DFT results

We ran r2SCAN+rVV10 on rocksalt PbS and found that its bulk modulus is 61 GPa. In experiments on it, the bulk modulus is 52 GPa.
We ran r2SCAN+rVV10 on pyrite-type CdS2 and found that its volume is 21.0 Å³/atom.
We ran r2SCAN on Au3Pb (No. 221) and found that its density is 16.25 g/cm³, its energy above competing phases is 129 meV/atom, its cohesive energy is 3.17 eV/atom and its states at Fermi level is 0.29 per eV per atom.
When Na4Bi2O5 (No. 2) is calculated with HSE06, the calculated band gap is 3.06 eV.
When K2InSb (No. 57) is calculated with r2SCAN, the calculated band gap is 0.00 eV.
We ran r2SCAN on defect chalcopyrite ZnGa2Se4 (No. 82) and found that its volume is 24.2 Å³/atom.
When Gd4Te7 (No. 111) is calculated with r2SCAN (remark: the magnetic order is undecided), the largest atomic moment is 7.06 μB, the magnetisation is 0.00 T, the size of the spin polarisation at Fermi level is 0.00 % and the lead of parallel spins over the best other order is -2 meV per magnetic atom.
We ran r2SCAN on MoAlSi (No. 153) and found that its resistivity at 300 K of a square wire 8 nm wide in r2SCAN, with any correction for spin-orbit coupling is 37.4 μΩ cm, its Drude lifetime of the electrons at 300 K in r2SCAN, with any correction for spin-orbit coupling is 11.5 fs, its phonon-limited resistivity at 77 K by Ziman's formula in r2SCAN, with any correction for spin-orbit coupling is 4.32 μΩ cm, its plasma energy in r2SCAN, with any correction for spin-orbit coupling is 3.00 eV, its rise of the phonon-limited resistivity with temperature at 300 K in r2SCAN, with any correction for spin-orbit coupling is 0.404 % per K and its ratio of the highest to the lowest resistivity by direction is 2.45.